- barium manganese tantalum oxide Ba2MnTaO6 (#139): r2SCAN+U bulk modulus B_0 147 GPa
- F6InP (#166): DFT (r2SCAN) Bader partial charge averaged over In sites 0.99 e, Bader partial charge averaged over P sites 3.99 e, Bader partial charge averaged over F sites -0.83 e
- strontium tin silicide Sr2SnSi (#38), 119Sn Mössbauer spectroscopy: DFT (r2SCAN) chemical isomer shift of tin relative to SnO2 or CaSnO3 1.89 mm/s, Mössbauer quadrupole splitting of tin 1.65 mm/s, main component V_zz of the EFG tensor at Sn -18.6 ×10²¹ V/m², Sn-site field-gradient asymmetry parameter 0.67
- lithium cerium magnesium selenide Li2CeMgSe4 (#10): DFT (r2SCAN) effective electron mass in the b direction 12 m_0
- BaAl2Ge2 (I4/mmm): DFT (r2SCAN) n(Ge 4p) per atom summed over filled states 3.0, barycentre of the filled part of the Ge 4p band referenced to the Fermi energy -2.94 eV
- HgPS4Tl (#11): r2SCAN+rVV10 energy offset between the first and second valence bands 0.00 eV
- Cd2P2O7·2H2O (#2): r2SCAN shifted to the HSE06 gap 589 nm refractive index along an indicatrix axis inclined at 26° to b 1.65, 589 nm refractive index for polarization 30° off the c-axis 1.66, real part of the refractive index at 589 nm with the electric field 15° off the a axis 1.67
- Mg-Pt-In compound Mg3Pt3In2 (#193): DFT (r2SCAN) unscreened intraband plasma energy 4.88 eV, lowest-energy plasmon 11.56 eV, −ε′/ε″ (633 nm) 1.4, solar absorptance α_s (opaque) 25 %, fraction of daylight transmitted by a 10-nm-thick film 34 %, hyperbolic window width 0.00 eV
- Ca2P2O7 (calcium diphosphate) (#12): DFT (r2SCAN) d_NN(P–O) 1.52 angstrom, d_NN(Ca–O) 2.32 angstrom
- Sr3Lu(BO3)3 (R-3): DFT (r2SCAN) ab-plane effective electron mass 0.48 m_0, c-axis electron effective mass 0.55 m_0
- C9H12O4 (#1): r2SCAN+rVV10 shifted to the HSE06 gap real part of the refractive index at 589 nm with the electric field 45° off the a axis 1.54, 589 nm refractive index for polarization 37° off the c-axis 1.62, 589 nm refractive index along an indicatrix axis inclined at 3° to b 1.78
- ClO2Rb (#63): DFT (r2SCAN) elastic tensor component C11 40.4 GPa, elastic tensor component C12 18.7 GPa, elastic tensor component C13 19.9 GPa, elastic tensor component C22 28.1 GPa, elastic tensor component C23 7.3 GPa, elastic tensor component C33 34.9 GPa